Simulation summary

Ca2Ga2Se2S3 [#164] was studied in r²SCAN+rVV10, where its net magnetic moment μ equals 0.00 μB/atom.

Y5Ir3 [#193] was studied in r2SCAN meta-GGA, where its net magnetic moment μ equals 0.00 μB/atom.

Ni3In [Pm-3m] was studied in GGA-PBEsol, where its net magnetic moment μ equals 0.17 μB/atom.

Zr2BS [#194] was studied in GGA-PBEsol, where its net magnetic moment μ equals 0.00 μB/atom.